| compound | symmetry | system | functional | remark | result |
|---|---|---|---|---|---|
| Ru5Rh | C2/m | (100) surface, 9.4 Å film | r2SCAN | - | work function 4.60 eV |
| CdHg4S2Te3 | Cm, No. 8 | - | r2SCAN | - | V/N 31.6 Å³/atom |
| MnCu4ZnAl2 | P4/mmm | Hg substituting for Al (next to 8 Cu and 4 Mn), 1 in 8 | optPBE-vdW | - | density of states within about 0.4 eV of the Fermi energy 0.390 states/eV per atom; spin polarisation of the electronic states near the Fermi level -24.28 %; cell spin magnetic moment 12.87 Bohr magnetons; highest spin moment of any atom 3.205 Bohr magnetons |
| Ta3Nb3Pt2 | R32, No. 155 | (10-10) slab, 10.5 Å film | r²SCAN+SOC | - | density of states within about 0.2 eV of the Fermi energy 0.952 states/eV per atom |
| SrMgPd2 | R-3m, No. 166 | (11-20) slab, 6.8 Å film | HSE03 | - | calculated energy gap 0.00 eV |
| HfIrSn | - | (110) film, about 9 Å thick, with Pt for the outermost Ir | PBEsol | - | density of states within about 0.2 eV of the Fermi energy 0.973 states/eV per atom |
| KLi2F3 | I4/mmm | (100) surface, 9.4 Å film | r2SCAN | - | surface energy γ 0.50 J/m^2 |
| double perovskite Sr2AlTaO6 | Fm-3m | Rb substituting for Sr, 1 in 8 | r2SCAN | - | substitution energy E_sub 5.32 eV |
| BaIn2O4 | Fd-3m, No. 227 | - | r2SCAN | - | E_f -2.14 eV/atom |
| Zn6S5Se | C2, No. 5 | neutral interstitial Se (Se_i), 36-atom cell | HSE06 | - | calculated maximum gap around the Fermi energy 2.571 eV; calculated E_LUMO − E_HOMO 2.571 eV |
| ScIr2In | Fm-3m, No. 225 | - | vdW-DF3-opt2 | doubtful: the average over energy may be far from the value at the Fermi level itself, and can even change the other way | density of states within about 0.4 eV of the Fermi energy 0.365 states/eV per atom |
| RuTlOCl4 | C2/m, No. 12 | two-dimensional crystal, 1 layer | HSE06 | - | calculated energy gap 0.00 eV |
| Mn12Ge5 | R32, No. 155 | neutral Mn-on-Ge antisite defect (MnGe) (10-fold site), 34-atom cell | r2SCAN | - | average displacement of first-nearest-neighbor atoms away from the defect site 0.008 Å; largest displacement magnitude among host-lattice atoms 0.121 Å |
| Co2Ni | I4/mmm, No. 139 | (100) slab, 4.9 Å film | r2SCAN | - | density of states within about 0.2 eV of the Fermi energy 0.802 states/eV per atom; spin polarisation of the electronic states near the Fermi level -62.27 %; highest spin moment of any atom 2.022 Bohr magnetons |
| ScPdGa | P-62m, No. 189 | (10-10) slab, 18.9 Å film | r2SCAN | - | density of states within about 0.2 eV of the Fermi energy 0.631 states/eV per atom |
| Ge6SnTe8 | R-3, No. 148 | two-dimensional crystal, 1 layer | HSEsol | - | calculated energy gap 0.41 eV |